Calculated properties

* clean (0001) surface of ruthenium, reaction Cu(hfac)2 → C10HCuF12O4* + H* (by C-H scission; Cu(hfac)2 = bis(hexafluoroacetylacetonato)copper), 1.57 nm² cell, gas at 10 Pa: transition-state theory on r²SCAN+rVV10 (remark: this method missed its lab check on sticking probabilities) log10 of the backward rate constant (s⁻¹) at 250 °C 0.2, log10 of the reaction probability at 250 °C 0.0
* bare (100) face of TiN, reaction MoCl5 → MoCl4* + Cl* at a full inhibitor layer of phenylphosphonic acid (bound by PhPO3H2 → PC6H6O3* + ½ H2; 4.5 per nm²), less one molecule per cell,, 1.78 nm² cell, gas at 10 Pa: transition-state theory on r²SCAN+rVV10 (remark: not checked against measurements; a product has no bond to the surface, and might desorb; each molecule is taken to wait as the bound ion; from a constrained structure, not a true saddle; the top may be a constrained point on the way into the layer; with estimated vibrations) log10 of the backward rate constant (s⁻¹) at 400 °C 6.6
* clean (110) surface of tungsten, reaction WOCl4 → WOCl3* + Cl* at a full inhibitor layer of aniline (bound by aniline → C6H6N* + ½ H2; 2.7 per nm²), 1.48 nm² cell, gas at 10 Pa: transition-state theory on optB88-vdW//r²SCAN+rVV10 (remark: not checked against measurements; each molecule is taken to wait as the bound ion; from a constrained structure, not a true saddle; with estimated vibrations) log10 of the backward rate constant (s⁻¹) at 400 °C 9.4
* clean (110) surface of molybdenum, reaction MoF6 → MoF4* + F* + F* at a full inhibitor layer of acetic acid (bound by AcOH → C2H3O* + O* + ½ H2; 3.9 per nm²), less one molecule per cell,, 1.54 nm² cell, gas at 10 Pa: transition-state theory on rev-vdW-DF2//r²SCAN+rVV10 (remark: not checked against measurements; from a constrained structure, not a true saddle; other bonds change too; with estimated vibrations) log10 of the backward rate constant (s⁻¹) at 400 °C 11.7, log10 of the reaction probability at 400 °C -4.9
* clean (110) surface of copper, reaction Ru(tmm)(CO)3 → Ru(CO)3* + tmm* (Ru(tmm)(CO)3 = tricarbonyl(trimethylenemethane)ruthenium), 1.08 nm² cell, gas at 10 Pa: transition-state theory on r²SCAN+rVV10 (remark: this method missed its lab check on sticking probabilities; a higher saddle may lie on the way; crowded by its periodic images) log10 of the backward rate constant (s⁻¹) at 250 °C 5.2
* clean a-HfO2 surface, reaction Ru(tmm)(CO)3 → Ru(tmm)(CO)2* + CO (Ru(tmm)(CO)3 = tricarbonyl(trimethylenemethane)ruthenium), 1.19 nm² cell, gas at 10 Pa: transition-state theory on HSE06-D3(BJ)//r²SCAN+rVV10 (remark: r2SCAN+rVV10 missed its lab check on sticking probabilities; one patch of a glass that a learned potential made) log10 of the backward rate constant (s⁻¹) at 250 °C 4.2, log10 of the reaction probability at 250 °C -7.8